Computed values

Mg₂Al₂S₃Te₂ (space group P3̄m1), at 3 GPa; r2SCAN+D3(BJ) (remark: without LO-TO splitting); highest-frequency Γ mode without LO–TO splitting 595 cm-1
K₂CaMg₂Te₄ (space group C2/m); PBEsol; lowest optical phonon frequency at Γ (imaginary shown as negative) 46.68 cm-1; orientationally averaged electronic relative permittivity εr,∞ 5.315; n_avg (long-wavelength limit, mean over directions) 2.305
SrMgAu₂Si₂ (space group P3̄m1); HSE06; second-order elastic constant C33 92.49 GPa; second-order elastic constant C44 32.99 GPa; Poisson's ratio (Voigt–Reuss–Hill average) 0.269; longitudinal sound velocity vl (polycrystalline) 4.207 km s⁻¹; polycrystalline transverse sound velocity 2.366 km s⁻¹; Debye temperature from elastic constants 287.3 K
Na₃In₃SeS₅ (space group P31m), at 2 GPa; HSE06; volume per atom 20.9 A^3/atom